Computed values

IrRuSi₂ (P2₁, no. 4) by r²SCAN → ρ_calc 10.99 g/cm³, energy above the convex hull of competing phases 110 meV/atom, cohesive energy per atom 6.27 eV atom⁻¹, N(E_F) 0.46 per eV per atom
Au₃Ca₂ (I4/mmm, no. 139) by r²SCAN → ρ_calc 10.01 g/cm³, energy above the convex hull of competing phases 56 meV/atom, cohesive energy per atom 3.64 eV atom⁻¹, N(E_F) 0.42 per eV per atom
La₆TeO₁₂ (R-3, no. 148) by r²SCAN → ρ_calc 6.23 g/cm³, cohesive energy per atom 6.43 eV atom⁻¹
Ag₂Sr₅O₈ (I4/mmm, no. 139) by r²SCAN → ρ_calc 5.78 g/cm³, energy above the convex hull of competing phases -12 meV/atom, cohesive energy per atom 4.62 eV atom⁻¹
Pb2BrCl3 (P-4m2) by r²SCAN → ρ_calc 5.56 g/cm³, energy above the convex hull of competing phases 35 meV/atom
LaZrO2N (Pnma) by r2SCAN+rVV10 → ρ_calc 6.56 g/cm³, energy above the convex hull of competing phases 15 meV/atom, cohesive energy per atom 7.25 eV atom⁻¹
PdPbF₄ (I4/mcm, no. 140) by r2SCAN+rVV10 → ρ_calc 7.02 g/cm³, energy above the convex hull of competing phases 3 meV/atom, cohesive energy per atom 3.86 eV atom⁻¹; vs observed: density 6.92 g/cm³ (KBrF4 type, X-ray)
Ag2Sn (Pnma) by r²SCAN → ρ_calc 9.35 g/cm³, cohesive energy per atom 2.91 eV atom⁻¹, N(E_F) 0.333 per eV per atom
PtCs₄H₄ (Pmmm, no. 47) by r2SCAN+rVV10 → ρ_calc 3.07 g/cm³, cohesive energy per atom 2.41 eV atom⁻¹
Li2AgBr2Cl (P-3m1) by r²SCAN → ρ_calc 4.23 g/cm³, energy above the convex hull of competing phases 29 meV/atom, cohesive energy per atom 3.05 eV atom⁻¹
PdAg₂O₂ (Immm, no. 71) by r²SCAN → ρ_calc 8.63 g/cm³, energy above the convex hull of competing phases 33 meV/atom, cohesive energy per atom 3.42 eV atom⁻¹
SnNiLaH₂ (P6₃/mmc, no. 194) by r²SCAN → ρ_calc 7.14 g/cm³, energy above the convex hull of competing phases -25 meV/atom, cohesive energy per atom 3.94 eV atom⁻¹, N(E_F) 0.33 per eV per atom
ThSbAs (P4/nmm, no. 129) by r2SCAN+rVV10 → ρ_calc 8.98 g/cm³, energy above the convex hull of competing phases -24 meV/atom, cohesive energy per atom 5.24 eV atom⁻¹, N(E_F) 0.26 per eV per atom
LiRaF3 (Pm-3m) by r²SCAN → ρ_calc 7.12 g/cm³, energy above the convex hull of competing phases -24 meV/atom, cohesive energy per atom 4.87 eV atom⁻¹
ZnAgYAsP (P3m1, no. 156) by r²SCAN → ρ_calc 6.06 g/cm³, cohesive energy per atom 3.74 eV atom⁻¹
MoN (I41md), no spin by r²SCAN → ρ_calc 9.08 g/cm³, cohesive energy per atom 5.65 eV atom⁻¹, N(E_F) 0.393 per eV per atom; vs observed: MoN (hexagonal): density 9.2 g/cm³ (298 K)
Be₂Nb₂Ge (P4/mbm, no. 127) by r²SCAN → ρ_calc 6.98 g/cm³, energy above the convex hull of competing phases 170 meV/atom, cohesive energy per atom 5.12 eV atom⁻¹, N(E_F) 0.52 per eV per atom
Ta₄In₉F₂₄ (P-1, no. 2), no spin by r2SCAN+rVV10 → ρ_calc 5.74 g/cm³, cohesive energy per atom 4.80 eV atom⁻¹, N(E_F) 0.08 per eV per atom
NbPbO₃ (Pm-3m, no. 221) by r²SCAN → ρ_calc 8.65 g/cm³, energy above the convex hull of competing phases 177 meV/atom, cohesive energy per atom 5.72 eV atom⁻¹, N(E_F) 0.42 per eV per atom
Cu₂KS₂ (Imm2, no. 44) by rev-vdW-DF2 → ρ_calc 3.14 g/cm³, N(E_F) 0.339 per eV per atom
VLaN₃ (P1, no. 1) by r²SCAN → ρ_calc 5.98 g/cm³, energy above the convex hull of competing phases 52 meV/atom, cohesive energy per atom 5.85 eV atom⁻¹
Pd₂Y (I4/mmm, no. 139) by r²SCAN → ρ_calc 8.79 g/cm³, energy above the convex hull of competing phases 147 meV/atom, cohesive energy per atom 4.87 eV atom⁻¹, N(E_F) 0.59 per eV per atom
Au₄Ca₃ (R-3, no. 148) by r²SCAN → ρ_calc 9.29 g/cm³, energy above the convex hull of competing phases 2 meV/atom, cohesive energy per atom 3.67 eV atom⁻¹, N(E_F) 0.37 per eV per atom
AgCa (Cmcm, no. 63) by r²SCAN → ρ_calc 4.58 g/cm³, energy above the convex hull of competing phases -31 meV/atom, cohesive energy per atom 2.78 eV atom⁻¹, N(E_F) 0.62 per eV per atom